Simulation summary

r2SCAN meta-GGA run on amorphous gallium-zinc oxide (2:1 Ga:Zn), O atom (bonded to 2 Ga and 1 Zn; 3.99 Å from the defect) at interstitial H (charge -1; as a hydroxyl; nearest metals Ga at 2.4 Å, Ga at 2.4 Å, Ga at 2.5 Å, Ga at 2.5 Å and Ga at 2.6 Å) (remark: such values missed their lab check; a learned potential made the glass; metals trap two of the electrons, and in HSE06 such forms are almost never as stable as charge +1) finished: oxygen-17 quadrupolar coupling C_Q = 5.01 MHz, electric-field-gradient (EFG) asymmetry η = 0.86
r2SCAN meta-GGA run on 4H-CSi, Cl-vacancy pair (Cl_C–V_C), both on k sites of C, spin moment 0 μB in charge state +3 and 1 μB in charge state +2, metastable in charge state +3 (remark: such values missed their lab check) finished: energy released on relaxing charge state +3 from the equilibrium geometry of charge state +2 to its own = 0.53 eV, Huang–Rhys S of the final charge state +3 after a vertical transition at the geometry of charge state +2 = 14, effective mode energy in charge state +3, one-dimensional +3/+2 configuration coordinate = 34 meV, energy released on relaxing charge state +2 from the equilibrium geometry of charge state +3 to its own = 0.60 eV, Huang–Rhys S of the final charge state +2 after a vertical transition at the geometry of charge state +3 = 14, effective mode energy in charge state +2, one-dimensional +3/+2 configuration coordinate = 38 meV
PBEsol ΔSCF on r²SCAN+rVV10 geometries run on amorphous Al2O3 with 7.2 OH groups/nm², Ge atom (bonded to 4 Cl, and to O of the surface) of intact adsorbed GeCl4, 0.90 nm⁻² coverage (remark: its lab check passed, but had no case like this; one small patch, and a learned potential made the glass; the surface is metastable, as it has a lower form; a 3p hole stands in for the 3d one; a bond of the surface opens) finished: Ge 3d5/2 XPS binding energy referred to the vacuum level of the surface before adsorption and calibrated to a single measured peak = 37.27 eV
r²SCAN+rVV10 run on clean Si(001)-2×1, with its top layer of P, neutral Sn atom on Si's site, computational cell spanning 2.36 nm^2 finished: change in the cell's outward dipole (with Sn in the second atomic layer, from the slab with Sn in the ninth atomic layer) = 0.01 e Å, change in the cell's outward dipole (with Sn in the third atomic layer (between the dimer rows), from the slab with Sn in the ninth atomic layer) = 0.02 e Å, change in the cell's outward dipole (with Sn in the fourth atomic layer (between the dimer rows), from the slab with Sn in the ninth atomic layer) = 0.00 e Å, change in the cell's outward dipole (with Sn in the fourth atomic layer (under a dimer row), from the slab with Sn in the ninth atomic layer) = 0.00 e Å, change in the cell's outward dipole (with Sn in the sixth atomic layer, from the slab with Sn in the ninth atomic layer) = 0.01 e Å
HSE06 ΔSCF on r²SCAN+rVV10 geometries run on monoclinic ZrO2(-111) hydroxylated to 4.5 bridged OH groups/nm², surface Zr atom (bonded to 6 O, and to O of the adsorbate; 1.5 Å below the adsorbate-free surface's top heavy atom) beside the adsorbed product of the step (O)2Zr(C5H5)(NMe2)* + H2O → (O)2Zr(C5H5)(OH)* + HNMe2 (earlier: ZrCp(NMe2)3 binds at O-H and loses NMe2 as HNMe2, then the grafted group loses NMe2 as HNMe2 to another O-H), 0.75 nm⁻² coverage (remark: its lab check passed, but had no case like this; its calibration, in a metal, may not carry over; the product may have lower forms; less sure for a transition metal in a compound) finished: Zr 3d5/2 XPS binding energy referred to the vacuum level of the surface before adsorption and calibrated to a single measured peak = 186.18 eV
r²SCAN+rVV10 run on polar orthorhombic (Pca21) HfO2 with uncompensated vacancies on 1.56% of the O sites, stress-free, Hf32O63 cell, lowest unconstrained path found for polarization reversal in 32 formula units finished: volume per cation at the transition state = 32.79 Å^3, calculated band gap Eg (at the transition state) = 2.06 eV
r2SCAN meta-GGA run on amorphous indium-zinc oxide (1:1 In:Zn), O atom (of a hydroxyl; neighbours In at 2.09 Å (which has 5 O), Zn at 2.21 Å (5 O), In at 2.24 Å (6 O); H at 1.005 Å; 1.0 Å from the defect) at interstitial H (charge +1; as a hydroxyl; nearest metals In at 2.5 Å, In at 2.7 Å, In at 2.7 Å, Zn at 2.8 Å and Zn at 2.9 Å) (remark: such values missed their lab check; a learned potential made the glass; includes a lasting rearrangement of the glass; the sign means little, as η is near 1) finished: oxygen-17 quadrupolar coupling C_Q = 4.58 MHz, electric-field-gradient (EFG) asymmetry η = 0.81
GGA-PBEsol run on amorphous SiO2 with 4.1 OH/nm², band of the torsion of OH bonded to Si (mixed with the motion of the slab's own bonds; one mode per cell) at the reacting site after the step O-H* + SiMe3Cl → O-SiMe3* + HCl, slab model with a cell area of 1.5 nm² (remark: not checked against measurements; one small patch, and a learned potential made the glass; the product may have lower forms; less sure, as it couples to atoms that were held) finished: per-cell infrared absorption intensity for light polarized normal to the surface = 3.4 km/mol